DFT results

PBE0 run on Ag3AsS4 (Pmn21) (remark: doubtful) finished: calculated widest gap near the Fermi level = 2.339 eV
B3LYP run on Ga2S2Te (I41md), Ca substituting for Ga, 6.25% Ca (remark: doubtful: the cells may differ in a second way, such as a distortion that only some of them made, so their differences needn't come from the stated change) finished: calculated widest gap near the Fermi level = 2.364 eV
HSE06 run on Hf6In2S (Fm-3m) finished: calculated widest gap near the Fermi level = 0.237 eV, calculated gap between filled and empty levels = 0.237 eV
DD-RSH-CAM run on K2N6NiO12Sr (Fm-3) finished: calculated widest gap near the Fermi level = 6.427 eV, calculated gap between filled and empty levels = 6.427 eV, largest spin moment on one atom = 1.760 μB
r²SCAN run on ordered GeS0.125Se0.25Te0.625 (Pm), Sn dopant on a Ge site (site 8 of 8), 1 in 16 finished: calculated widest gap near the Fermi level = 0.443 eV, calculated gap between filled and empty levels = 0.443 eV
HSE06 run on Ga3BN3P (P3m1), neutral Ga vacancy (site 1 of 3), 32-atom cell (remark: doubtful: the moment doesn't fit the electron count, so bands are partly filled on this k-mesh) finished: calculated widest gap near the Fermi level = 0.427 eV, calculated gap between filled and empty levels = 0.000 eV, net spin moment of the cell = 1.444 μB, largest spin moment on one atom = 0.553 μB
HSE06 run on Cd4S5SeZn2 (P3m1), Au dopant on a Cd site (site 1 of 4), 1 in 12 (remark: doubtful: the run may have ended in a false, metastable or unconverged electronic or spin state) finished: calculated widest gap near the Fermi level = 1.155 eV, net spin moment of the cell = 0.000 μB, largest spin moment on one atom = 0.000 μB
HSE06 run on Cl4FTiTl2 (P4/mmm), neutral vacancy on the F sublattice, 32-atom cell (remark: doubtful) finished: calculated widest gap near the Fermi level = 2.188 eV